Relaxed structures from a DFT study of Si on As's site at the As core of the 90° Shockley partial in AlAs (F-43m)

They can include metastable forms and reference structures, such as a clean host or a free molecule. Learned potentials proposed many of the starting structures, and made any amorphous part.

The defect in the dipole's cell (Al288As287Si, charge +1), relaxed in r2SCAN:
576
Lattice="19.6482 -19.728 0.0167 22.0094 19.728 -0.0284 0 0 16.0645" pbc="T T T"
As 20.437 -16.855 0.014
Al 22.731 -16.02 0.02
As 15.683 -13.563 0.012
As 22.633 -13.56 0.011
Al 18.007 -12.739 0.012
As 10.988 -10.275 0.023
As 17.979 -10.273 0.006
Al 20.301 -9.454 0.004
As 20.341 -6.99 0.001
Al 29.543 -6.196 0.014
Al 8.617 -6.132 0.017
As 8.534 -3.663 0.019
As 29.61 -3.735 0.004
Al 3.818 -2.867 0.015
Al 1.11 0.417 0.019
As 35.48 2.829 0.012
Al 37.8 3.701 -0.009
Al 16.679 3.753 -0.008
As 30.647 6.116 0.039
As 16.742 6.191 0.001
As 23.636 6.171 -0.005
Al 19.048 7 -0.004
Al 25.971 6.985 0.001
Al 32.987 6.959 0.002
As 12.157 9.435 -0.012
As 19.065 9.45 0.003
As 26.003 9.451 0
Al 14.461 10.227 0.027
Al 21.368 10.281 -0.005
Al 28.33 10.276 0.011
As 21.326 12.74 -0.008
As 28.306 12.747 -0.004
Al 16.722 13.489 -0.003
Al 23.634 13.564 -0.011
As 23.519 16.024 -0.021
Al 18.886 16.828 -0.02
As 3.455 -0.419 0.083
Al 7.988 0.431 0.065
Al 30.637 3.629 0.088
As 14.433 12.665 0.073
Al 31.934 -3.005 0.209
Al 14.073 0.636 0.158
As 32.5 -0.601 0.739
Al 11.517 0.648 1.527
As 34.792 -0.616 1.764
As 12.252 -3.605 1.869
As 28.843 -0.468 1.925
Al 24.365 0.427 1.928
As 10.96 2.985 1.935
As 16.985 -16.847 2.018
Al 19.294 -16.017 2.024
As 19.177 -13.559 2.019
As 26.064 -13.518 1.995
Al 14.477 -12.774 2.02
Al 21.485 -12.736 2.018
As 14.476 -10.289 2.014
As 21.453 -10.277 2.011
As 28.337 -10.263 1.996
Al 16.812 -9.46 2.016
Al 30.651 -9.507 2.006
Al 9.826 -9.417 2.034
Al 23.758 -9.443 2.01
As 30.644 -7.079 2.01
As 16.857 -6.986 2.016
As 23.791 -6.987 2.005
As 9.838 -6.919 2.023
Al 19.197 -6.17 2.01
Al 26.101 -6.175 2.001
Al 12.188 -6.097 1.957
As 5.041 -3.67 2.029
As 19.33 -3.704 2.01
As 26.199 -3.716 1.993
Al 35.153 -3.047 2.019
Al 14.68 -2.857 1.974
Al 21.673 -2.864 1.997
Al 28.511 -2.927 2.004
As 15.191 -0.429 2.041
As 22.008 -0.413 1.98
Al 17.509 0.422 1.998
Al 39.336 0.429 1.979
As 4.231 2.87 2.006
As 17.754 2.872 1.999
As 24.69 2.877 1.988
Al 34.195 3.574 2.019
Al 20.071 3.708 1.998
Al 27.065 3.673 1.992
Al 6.482 3.767 1.974
Al 13.235 3.826 1.996
As 27.139 6.145 2.006
As 34.148 6.075 2.003
As 13.294 6.248 2.004
As 20.175 6.164 2.004
Al 8.704 7.032 1.958
Al 15.609 6.999 2.013
Al 22.49 7 2.003
Al 29.485 6.955 2.048
As 15.615 9.435 2.03
As 29.512 9.444 2.022
As 22.523 9.461 2.005
Al 17.912 10.258 2.013
Al 24.842 10.287 2.006
As 17.872 12.708 2.015
As 24.815 12.753 2.001
Al 20.161 13.548 2.002
Al 27.135 13.59 2.005
As 20.046 16.006 1.989
Al 22.332 16.848 1.987
As 22.013 19.304 1.997
Al 32.937 -6.297 2.12
Al 7.363 -2.797 2.06
Al 4.66 0.428 2.061
As 31.762 2.778 2.148
As 7.059 -0.343 2.186
As 32.891 -3.865 2.256
Al 31.084 0.399 2.463
As 11.815 -0.42 3.733
Al 11.179 -2.809 3.932
As 38.13 -0.425 3.928
Al 27.705 0.411 3.888
Al 35.746 0.411 3.89
As 20.451 -16.854 4.03
Al 22.747 -16.022 4.035
As 15.679 -13.571 4.024
As 22.632 -13.567 4.026
Al 18.004 -12.746 4.024
Al 24.924 -12.733 4.019
As 10.99 -10.285 4.035
As 17.981 -10.281 4.02
As 24.886 -10.285 4.016
Al 20.302 -9.459 4.018
Al 27.186 -9.482 4.008
Al 13.316 -9.422 4.015
As 20.345 -6.996 4.013
As 27.186 -7.046 4.012
As 13.34 -6.928 3.994
Al 29.503 -6.33 4.019
Al 22.662 -6.162 4.011
Al 15.697 -6.14 4.019
Al 8.682 -6.03 4.035
As 29.491 -3.914 4.002
As 36.289 -3.774 4.049
As 15.799 -3.664 4.022
As 22.788 -3.703 4.004
As 8.71 -3.507 4.041
Al 3.802 -2.873 4.029
Al 18.186 -2.868 4.013
Al 25.11 -2.876 3.999
As 3.483 -0.417 4.037
As 18.539 -0.418 4.044
As 25.394 -0.42 3.971
Al 1.147 0.422 4.011
Al 14.087 0.428 4.037
Al 20.899 0.423 4.007
As 28.21 2.837 4.028
As 14.328 2.882 3.972
As 21.197 2.874 4.005
As 35.455 2.855 4.009
As 7.556 3.013 4.008
Al 16.633 3.705 4.003
Al 23.537 3.71 3.998
Al 37.796 3.693 3.99
Al 9.835 3.821 3.976
As 16.725 6.154 4.017
As 23.645 6.173 4.007
As 9.853 6.253 3.961
Al 32.989 6.948 4.018
Al 12.151 7.039 4.006
Al 19.033 6.98 4.011
Al 25.979 6.995 4.011
As 19.058 9.433 4.016
As 12.15 9.466 4.014
As 26.022 9.47 4.011
Al 14.467 10.219 4.044
Al 21.361 10.271 4.013
Al 28.352 10.313 4.021
As 21.322 12.73 4.01
As 28.359 12.803 4.009
Al 16.725 13.501 4.032
Al 23.628 13.558 4.007
As 23.509 16.017 3.997
Al 18.885 16.849 3.988
Al 30.625 3.617 4.146
As 30.645 6.104 4.08
As 14.45 12.649 4.088
Al 31.705 -3.042 4.263
Al 8.04 0.619 4.288
As 31.185 -0.624 4.798
Al 10.365 0.642 5.38
As 28.873 -0.618 5.776
As 34.812 -0.482 5.929
Al 39.31 0.418 5.943
As 10.974 2.961 5.938
As 16.963 -16.856 6.029
Al 19.281 -16.028 6.035
As 19.167 -13.568 6.035
As 26.063 -13.517 6.043
Al 14.512 -12.735 6.033
Al 21.478 -12.745 6.034
As 14.492 -10.262 6.02
As 21.445 -10.285 6.029
As 28.338 -10.263 6.018
Al 23.75 -9.455 6.022
Al 30.648 -9.488 6.042
Al 9.827 -9.419 6.043
Al 16.825 -9.449 6.025
As 16.868 -6.982 6.016
As 23.776 -7.002 6.022
As 9.84 -6.922 6.039
Al 19.205 -6.168 6.019
Al 26.086 -6.207 6.023
Al 12.187 -6.092 6.02
As 26.158 -3.758 6.018
As 5.016 -3.703 6.029
As 19.337 -3.706 6.011
As 12.248 -3.596 6.02
Al 28.472 -3.038 6.005
Al 21.679 -2.867 6.013
Al 35.126 -2.946 6.038
Al 7.326 -2.823 6.036
As 22.012 -0.417 6.011
Al 24.344 0.439 5.995
As 4.223 2.875 6.036
As 17.737 2.866 6.016
As 24.673 2.887 6.013
Al 20.064 3.7 6.013
Al 27.035 3.698 6.017
Al 6.483 3.768 6.041
Al 13.248 3.766 5.964
As 13.29 6.202 5.999
As 20.171 6.158 6.019
As 27.13 6.164 6.026
As 34.196 6.154 6.026
Al 8.708 7.028 5.984
Al 15.598 6.986 6.024
Al 22.489 6.99 6.016
As 15.612 9.426 6.049
As 22.52 9.451 6.02
As 29.508 9.46 6.034
Al 17.913 10.243 6.025
Al 24.839 10.274 6.019
As 17.881 12.69 6.028
As 24.806 12.737 6.013
Al 20.163 13.554 6.016
Al 27.124 13.567 6.013
As 20.045 16.016 6
Al 22.333 16.855 6.003
As 22.021 19.314 5.982
As 30.642 -7.056 6.05
Al 32.945 -6.289 6.109
Al 14.658 -2.838 6.053
As 6.8 -0.413 6.143
As 15.004 -0.38 6.144
Al 4.508 0.419 6.089
Al 17.399 0.422 6.055
Al 34.275 3.686 6.053
Al 29.474 6.979 6.062
As 32.906 -3.853 6.197
As 31.943 2.828 6.169
Al 32.592 0.444 6.497
As 10.35 -0.393 7.698
Al 10.861 -2.819 7.947
As 25.545 -0.416 7.944
Al 27.941 0.411 7.923
Al 35.96 0.391 7.897
Al 9.869 3.799 7.944
As 20.438 -16.855 8.047
As 15.681 -13.564 8.045
As 22.633 -13.56 8.043
Al 18.006 -12.74 8.044
Al 24.917 -12.693 8.036
As 17.979 -10.274 8.038
As 24.898 -10.247 8.033
Al 20.301 -9.454 8.037
Al 13.324 -9.445 8.033
Al 27.206 -9.442 8.026
As 13.367 -6.966 8.009
As 20.341 -6.99 8.032
As 27.23 -6.993 8.033
Al 15.717 -6.166 8.028
Al 22.662 -6.16 8.031
Al 8.617 -6.132 8.049
As 36.279 -3.795 8.027
As 15.849 -3.702 8.022
As 22.791 -3.696 8.024
Al 3.819 -2.867 8.048
Al 18.213 -2.882 8.025
Al 25.118 -2.862 8.022
As 18.566 -0.434 8.016
As 38.272 -0.435 7.981
Al 20.895 0.424 8.008
As 35.475 2.828 8.046
As 7.633 2.889 8.022
As 21.192 2.874 8.022
As 28.244 2.856 8.001
As 14.353 3.031 8.014
Al 23.53 3.713 8.023
Al 37.798 3.7 8.022
Al 16.679 3.752 8.025
As 9.854 6.23 7.986
As 16.741 6.191 8.033
As 23.636 6.172 8.029
Al 12.158 7.005 8.009
Al 19.048 6.999 8.029
Al 25.971 6.984 8.037
Al 32.988 6.961 8.038
As 12.156 9.435 8.02
As 19.065 9.449 8.037
As 26.003 9.451 8.033
Al 21.368 10.281 8.028
Al 28.331 10.276 8.045
As 21.327 12.74 8.025
As 28.306 12.747 8.028
Al 16.721 13.488 8.029
Al 23.634 13.564 8.022
As 23.52 16.024 8.012
Al 18.885 16.829 8.013
Al 22.731 -16.02 8.053
As 10.989 -10.274 8.055
Al 29.541 -6.204 8.054
As 8.534 -3.663 8.052
As 29.607 -3.743 8.051
As 3.456 -0.419 8.116
Al 1.111 0.417 8.053
Al 7.99 0.431 8.097
Al 30.642 3.633 8.131
As 30.648 6.117 8.065
Al 14.46 10.228 8.057
As 14.431 12.667 8.104
Al 14.072 0.636 8.19
Al 31.927 -3.007 8.272
As 32.459 -0.595 8.787
Al 11.515 0.648 9.56
As 34.769 -0.62 9.786
As 12.253 -3.605 9.9
As 26.064 -13.52 10.027
Al 21.484 -12.737 10.05
As 14.478 -10.286 10.046
As 21.452 -10.278 10.043
As 28.335 -10.266 10.029
Al 16.813 -9.459 10.048
Al 30.65 -9.509 10.04
Al 23.757 -9.444 10.043
As 30.642 -7.083 10.047
As 16.858 -6.985 10.048
As 23.789 -6.989 10.038
Al 19.197 -6.169 10.042
Al 26.099 -6.176 10.038
Al 12.188 -6.096 9.989
As 19.331 -3.704 10.042
As 26.197 -3.718 10.029
Al 14.68 -2.857 10.007
Al 21.675 -2.864 10.03
As 28.86 -0.475 9.969
As 22.013 -0.413 10.009
Al 17.508 0.421 10.031
Al 24.373 0.426 9.964
Al 39.329 0.428 10.01
As 4.231 2.869 10.038
As 17.753 2.872 10.031
As 24.694 2.876 10.02
As 10.96 2.984 9.967
Al 20.071 3.708 10.031
Al 27.071 3.67 10.038
Al 6.483 3.765 10.006
Al 13.235 3.826 10.029
As 27.142 6.144 10.04
As 34.152 6.081 10.036
As 13.294 6.248 10.036
As 20.175 6.164 10.037
Al 8.704 7.03 9.99
Al 15.608 7 10.044
Al 22.49 6.999 10.037
As 22.523 9.461 10.038
Al 17.911 10.259 10.045
Al 24.843 10.287 10.039
As 17.87 12.709 10.047
As 24.815 12.753 10.034
Al 20.16 13.549 10.034
Al 27.135 13.589 10.038
As 20.044 16.007 10.022
Al 22.33 16.848 10.019
As 22.007 19.304 10.027
As 16.981 -16.847 10.05
Al 19.291 -16.018 10.056
As 19.175 -13.56 10.051
Al 14.477 -12.771 10.054
Al 9.826 -9.416 10.067
As 9.839 -6.919 10.055
As 5.041 -3.671 10.062
Al 35.134 -3.052 10.051
Al 28.51 -2.925 10.057
Al 7.363 -2.798 10.092
As 15.189 -0.428 10.073
Al 4.661 0.427 10.094
Al 34.184 3.581 10.055
Al 29.489 6.953 10.083
As 15.614 9.436 10.061
As 29.513 9.442 10.053
Al 32.933 -6.294 10.153
As 7.059 -0.343 10.217
As 31.769 2.788 10.168
As 32.88 -3.873 10.307
Al 31.104 0.401 10.594
As 11.814 -0.42 11.765
Al 27.723 0.387 11.949
Al 35.73 0.407 11.928
As 24.882 -10.289 12.048
Al 27.182 -9.486 12.041
Al 13.317 -9.42 12.047
As 27.181 -7.054 12.045
As 20.344 -6.997 12.046
As 13.34 -6.926 12.026
Al 22.661 -6.162 12.044
As 29.495 -3.923 12.04
As 22.786 -3.704 12.037
Al 18.187 -2.867 12.044
Al 25.108 -2.875 12.035
Al 11.179 -2.81 11.964
As 25.398 -0.422 12
As 38.121 -0.425 11.956
Al 1.144 0.421 12.042
Al 20.904 0.422 12.038
As 14.328 2.882 12.004
As 21.198 2.873 12.036
As 35.45 2.854 12.041
As 7.557 3.013 12.041
Al 16.632 3.705 12.036
Al 23.54 3.707 12.031
Al 37.789 3.691 12.022
Al 9.836 3.821 12.008
As 16.724 6.155 12.048
As 23.647 6.171 12.039
As 9.853 6.253 11.994
Al 12.15 7.038 12.039
Al 19.032 6.98 12.044
Al 25.981 6.994 12.044
As 19.057 9.433 12.048
As 12.149 9.465 12.047
As 26.023 9.469 12.043
Al 21.36 10.272 12.045
As 21.32 12.731 12.041
As 28.36 12.801 12.041
Al 23.626 13.558 12.038
As 23.508 16.017 12.028
Al 18.879 16.85 12.019
As 20.449 -16.855 12.062
Al 22.745 -16.024 12.067
As 15.679 -13.572 12.057
As 22.63 -13.569 12.058
Al 18.003 -12.746 12.057
Al 24.922 -12.736 12.051
As 10.991 -10.282 12.068
As 17.981 -10.282 12.052
Al 20.302 -9.459 12.051
Al 29.495 -6.326 12.054
Al 15.698 -6.139 12.051
Al 8.682 -6.031 12.068
As 36.283 -3.771 12.079
As 15.8 -3.663 12.054
As 8.71 -3.507 12.073
Al 3.801 -2.874 12.061
As 3.481 -0.418 12.068
As 18.541 -0.418 12.075
Al 14.086 0.428 12.071
As 28.222 2.826 12.061
As 30.648 6.102 12.112
Al 32.989 6.95 12.051
Al 14.466 10.218 12.076
Al 28.354 10.311 12.053
As 14.449 12.646 12.119
Al 16.721 13.505 12.063
Al 30.641 3.61 12.183
Al 31.689 -2.961 12.3
Al 8.039 0.618 12.319
Si 31.16 -0.614 12.857
Al 10.367 0.643 13.415
As 28.911 -0.605 13.824
As 16.868 -6.98 14.048
As 19.336 -3.706 14.044
Al 28.469 -3.003 14.021
Al 21.679 -2.867 14.045
As 34.821 -0.479 13.977
As 22.014 -0.418 14.043
Al 24.348 0.433 14.026
Al 39.305 0.416 13.973
As 17.737 2.866 14.047
As 24.677 2.883 14.045
As 10.974 2.962 13.972
Al 20.064 3.699 14.044
Al 27.043 3.694 14.042
Al 13.248 3.767 13.996
As 13.29 6.203 14.032
Al 8.708 7.027 14.016
Al 22.489 6.99 14.047
As 24.805 12.738 14.045
Al 20.161 13.555 14.047
Al 27.124 13.566 14.044
As 20.043 16.016 14.03
Al 22.331 16.855 14.034
As 22.019 19.314 14.012
As 16.961 -16.857 14.06
Al 19.278 -16.029 14.067
As 19.167 -13.569 14.067
As 26.063 -13.518 14.075
Al 14.514 -12.73 14.065
Al 21.477 -12.745 14.066
As 14.495 -10.258 14.052
As 21.444 -10.286 14.061
As 28.338 -10.264 14.05
Al 23.748 -9.455 14.054
Al 30.647 -9.487 14.075
Al 9.828 -9.419 14.075
Al 16.827 -9.447 14.058
As 30.643 -7.057 14.081
As 23.775 -7.003 14.054
As 9.841 -6.921 14.072
Al 32.947 -6.288 14.141
Al 19.205 -6.167 14.052
Al 26.085 -6.203 14.053
Al 12.188 -6.091 14.053
As 26.161 -3.758 14.051
As 5.015 -3.703 14.061
As 12.248 -3.595 14.053
Al 35.117 -2.94 14.07
Al 7.326 -2.823 14.068
Al 14.658 -2.837 14.085
Al 4.507 0.418 14.12
Al 17.401 0.422 14.086
As 4.222 2.875 14.068
Al 34.274 3.693 14.087
Al 6.482 3.767 14.073
As 20.171 6.157 14.05
As 27.132 6.162 14.057
As 34.202 6.161 14.058
Al 15.598 6.987 14.056
Al 29.476 6.976 14.093
As 15.611 9.426 14.082
As 22.52 9.451 14.051
As 29.509 9.459 14.067
Al 17.912 10.245 14.057
Al 24.839 10.274 14.051
As 17.879 12.692 14.059
As 32.906 -3.864 14.21
As 6.799 -0.414 14.175
As 15.005 -0.38 14.176
As 31.955 2.844 14.211
Al 32.564 0.426 14.49
As 10.349 -0.394 15.733
Al 27.935 0.397 15.904
Al 35.972 0.392 15.927
As 13.367 -6.966 16.041
Al 25.116 -2.859 16.047
Al 10.861 -2.819 15.979
As 18.567 -0.434 16.049
As 25.538 -0.414 15.987
As 38.283 -0.436 16.019
Al 20.896 0.423 16.04
As 28.241 2.847 16.032
As 14.354 3.031 16.047
Al 9.868 3.8 15.977
As 9.854 6.231 16.019
Al 12.158 7.005 16.042
Al 24.917 -12.692 16.068
As 24.898 -10.246 16.064
Al 13.323 -9.445 16.065
Al 27.206 -9.44 16.056
As 27.232 -6.991 16.062
Al 15.717 -6.166 16.061
Al 22.661 -6.159 16.062
As 36.28 -3.795 16.056
As 15.848 -3.702 16.055
As 22.79 -3.696 16.058
Al 18.213 -2.882 16.057
As 7.632 2.889 16.055
As 21.193 2.874 16.053
Al 23.531 3.712 16.051
